Simulation summary

r²SCAN gives tetragonal Ba5 Ge2 Si1 (I4/mcm) an EFG V$_{zz}$ (Ge) of 8.98 ×10²¹ V/m², a Ge-site field-gradient asymmetry parameter of 0.12, a magnitude of C$_{Q}$(Ge) of 42.5 MHz, a highest nuclear quadrupole resonance frequency of germanium of 7.08 MHz, an EFG V$_{zz}$ (Si) of 0.52 ×10²¹ V/m² and a Si-site field-gradient asymmetry parameter of 0.00.